Calculated properties

We ran HSE06+D3(BJ) on Pt3Te2Se4 (#8) (remark: doubtful: it includes the strain energy of another functional's geometry) and found that its energy of formation is -0.45 eV per atom. When Zr4C5 (I4/m) is calculated with MACE-MPA-0 (machine-learned potential), the elastic constant C44 is 94.18 GPa, the Poisson's ratio (Hill average) is 0.270, the longitudinal speed of sound in a polycrystal is 7.479 km/s, the transverse speed of sound in a polycrystal is 4.197 km/s and the elastic Debye temperature is 566.3 K. We ran r²SCAN+D3(BJ) on Al4Se3SH4 (#1) and found that its volume is 20.7 Å³ per atom. We ran r²SCAN+rVV10 on In2ZrN2 (R-3m) and found that its calculated band gap is 0.30 eV. We ran HSE03 on In2Ga3P3As2 (R3m) (+1.5% biaxial strain in the (11-20) plane) and found that its calculated smallest direct gap is 0.502 eV, its energy relative to the unstrained cell is 5.001 meV/atom and its mean in-plane stress, positive in tension is 2.224 GPa. When KSmSe2 (#166) is calculated with GGA-PBEsol, the lowest optical phonon at the zone centre (negative if imaginary) is 95.33 cm⁻¹. We ran revTPSS on SnPbHf2O6 (#160) and found that its mean electron mass is 0.36 electron masses. When Ca2Pd3 (#71) is calculated with r²SCAN, the energy of formation is -0.70 eV per atom. We ran PBEsol+SOC on LaZn (Pm-3m) (on the lattice of LuZn) and found that its calculated band gap is 0.00 eV. Experiment gives unstrained LaZn (B2, Pm-3m) a band gap of 0 eV (a metal, no gap). We ran r²SCAN on ordered Cd0.75Hg0.25SbAs (#160) (+4.5% biaxial strain parallel to (0001)) and found that its strain normal to the (0001) plane is -2.481 %. When ordered NbS1.25Se0.75 (#156) is calculated with LDA, the density of states within about 0.4 eV of the Fermi level is 0.742 states/eV per atom. We ran r²SCAN on TiCrRu5Ir (Amm2) (at 12 GPa) and found that its lowest optical phonon at the zone centre (negative if imaginary) is 109.8 cm⁻¹. When Ir2Ag5 (#12) is calculated with r²SCAN+SOC, the volume is 16.5 Å³ per atom. When ilmenite-type zinc metatitanate (#148) is calculated with r²SCAN+rVV10, the volume is 10.2 Å³ per atom. When LiRh2NiC (#123) is calculated with GGA-PBEsol (remark: without LO-TO splitting), the top optical phonon is 629 cm⁻¹. When Hf2ZnN (#166) is calculated with vdW-DF-C09, the calculated band gap is 0.00 eV. When Ru2Ni3Ag (#123) is calculated with HSE12s, the volume is 12.5 Å³ per atom. When Ba2In2O5 (barium indate) (#46) (+1% biaxial strain parallel to (001)) is calculated with r²SCAN, the static permittivity is 14.8. We ran GGA-PBEsol on PdCu6Zn (#123) and found that its lowest optical phonon at the zone centre (negative if imaginary) is 108.0 cm⁻¹, its resistivity from phonons at 300 K (in the basal plane) is 4.128 μΩ cm, its resistivity from phonons at 300 K (along c) is 3.497 μΩ cm, its electron-phonon coupling constant λ is 0.155 and its electrons' mean free path at 300 K is 24.32 nm. We ran r²SCAN+D3(BJ) on wurtzite BeSe (P63mc) and found that its volume is 17.0 Å³ per atom. When Zn3Al2Te6 (#146) is calculated with MACE-MPA-0 (machine-learned potential), the lowest optical phonon at the zone centre (negative if imaginary) is 42.46 cm⁻¹. We ran GGA-PBEsol on Mo4AlSnC2 (P-6m2) and found that its bulk modulus is 197 GPa. When Zr6BSi2 (#189) is calculated with r²SCAN+rVV10, the volume is 18.6 Å³ per atom. We ran r²SCAN on Sc2AlN3 (C2/m) (remark: without LO-TO splitting) and found that its top optical phonon is 765 cm⁻¹. We ran CHGNet 0.3.0 (machine-learned potential) on Cs3Ag2Cl2Br3 (#139) (uniaxially strained by +1% along [110]) and found that its energy relative to the unstrained cell is 0.250 meV/atom and its uniaxial stress, positive in tension is 0.205 GPa. We ran vdW-DF3-opt2 on La2Rh3Ge (#166) and found that its volume is 18.9 Å³ per atom. When CuAgGeSeTe2 (P21) is calculated with PET-OMat-S (machine-learned potential), the bulk modulus is 46 GPa. When Au2AgIn2Sn (#115) is calculated with r²SCAN, the volume is 23.1 Å³ per atom. We ran PET-OMAD-S (machine-learned potential) on Na2AlGaS4 (I-4) and found that its volume is 22.4 Å³ per atom. When ordered In0.5Ga0.25Al0.25As (#8) is calculated with r²SCAN+D3(BJ) (remark: doubtful: it includes the strain energy of another functional's geometry), the energy of formation is -0.41 eV per atom. We ran HSE on Co2NiMgN (P4/mmm) (remark: doubtful: the cell isn't fully relaxed) and found that its density of states within about 0.2 eV of the Fermi level is 0.140 states/eV per atom, its spin polarisation near the Fermi level is -47.90 % and its largest spin moment on one atom is 1.631 μB. We ran rVV10 on PtZr2S3Te3 (#8) (remark: doubtful: the gap is so narrow that the bands may be crossed or inverted) and found that its calculated smallest direct gap is 0.194 eV.